Ge3Si5C4 [Pm], at 5 GPa; DFT-LDA; calculated band-gap energy: 0.00 eV
ordered In0.5Ga0.25Al0.25N [P3m1, No. 156], +1% biaxial strain in the (11-20) plane; HSE06@PBE; calculated band-gap energy: 1.40 eV
ZrSiGe2 [P3m1, No. 156]; GGA-PBE; calculated band-gap energy: 0.00 eV
W2MoSi6 [C222, No. 21]; AM05; calculated band-gap energy: 0.00 eV
cubic SrHfO3 [Pm-3m, No. 221]; GW (G0W0 from LDA); calculated band-gap energy: 5.79 eV [expt.: band gap 6.1 eV (cubic perovskite)]
ordered InP0.75As0.25 [Pm, No. 6]; GW (G0W0 from PBEsol); calculated band-gap energy: 0.79 eV
Ge3Sn3N8 [Pm]; optB88-vdW; calculated band-gap energy: 0.23 eV
ordered HfS1.25Se0.25Te0.5 [P3m1, No. 156], at 2 GPa; HSE; calculated band-gap energy: 0.00 eV